Simulation summary

With r2SCAN+rVV10, we obtain for a substrate-free HfO2 film with a thickness of 2 cation layers, cut parallel to the (001) plane of the polar Pca21 crystal (polar axis c, with 2 H2O taken up on each face per 26 Å² cell) (remark: not checked against measurements; it may have no barrier to the lower form; only metastable) a cation layer 1–2 spacing change vs. bulk (layer 1 at the positive polar face) of 3.1 %.

With r2SCAN+rVV10, we obtain for an isolated slab with 8 metal-atom layers built from bulk P42/nmc Hf0.5Zr0.5O2 in the (100) orientation (indexed on a 3.6 × 3.6 × 5.2 Å cell, Hf and Zr in alternate planes, with 1 HCl taken up on each face per 37 Å² cell) (remark: not checked against measurements) a (d_1,2 − d_bulk)/d_bulk for cation planes numbered from the surface (mean over both sides of the slab) of -18.9 %, a (d_2,3 − d_bulk)/d_bulk for cation planes numbered from the surface (mean over both sides of the slab) of 13.8 %, a (d_3,4 − d_bulk)/d_bulk for cation planes numbered from the surface (mean over both sides of the slab) of -8.1 % and a (d_4,5 − d_bulk)/d_bulk for cation planes numbered from the surface (mean over both sides of the slab) of 7.6 %.